First-principles data

[HSE06] BaSr2Sc2O6 (space group I4/mmm), (101) facet, 12.0 Å thick film: average nearest-neighbor distance = 2.133 Å, vertical distance between the film's topmost and bottommost nuclei = 11.50 Å, shortest interatomic distance d_min = 1.917 Å
[MS0] Sc2TiMnSi2 (space group P-4m2) (remark: doubtful: it includes the strain energy of another functional's geometry): enthalpy of formation = -0.59 eV atom⁻¹
[r2SCAN] SrY4Se5 (space group C2/m), (100) surface, 11.8 Å film: theoretical band gap = 0.00 eV
[vdW-DF2] La8Sb2SeS5 (space group Fmmm) (remark: doubtful: it includes the strain energy of another functional's geometry): enthalpy of formation = -1.96 eV atom⁻¹
[r2SCAN] AuCuZn2 (space group Pmmn), Mn(Cu), substituted fraction x = 1/8: substitution energy = -0.06 eV
[HSE06] Sc5IrNi4 (space group P4/mmm), (110) facet, 8.8 Å thick film: theoretical band gap = 0.00 eV
[PET-MAD-S 1.6 (machine-learned potential)] Ca2Cu2Ga (space group C2/c): K0 = 53 GPa
[PET-MAD-S 1.6 (machine-learned potential)] W5Si3 (space group C2/c), Ag(W) (15-fold site), substituted fraction x = 1/20: substitution energy = 1.83 eV
[HSE06] Cs2H2Hg3OI8 (space group P1), Ga(Hg) (4-fold site), substituted fraction x = 1/6 (remark: doubtful: this method may have relaxed the cell to another structure than the given one): theoretical maximum gap around the Fermi energy = 2.289 eV
[PBE0] InGa5N2As4 (space group Pm), Sb(As) (site 3 of 4), substituted fraction x = 1/8 (remark: doubtful): theoretical maximum gap around the Fermi energy = 0.283 eV, theoretical energy of the lowest unoccupied state relative to the highest occupied state = 0.283 eV
[HSE06] ScCr6Ge6 (space group P6/mmm): electronic DOS in a window of about ±0.4 eV centered on the Fermi energy = 0.399 states/eV per atom
[HSE06] Sr4Al6O12S (space group I-43m), Ge substituting for Al, 1 in 12: theoretical maximum gap around the Fermi energy = 4.007 eV, theoretical energy of the lowest unoccupied state relative to the highest occupied state = 0.000 eV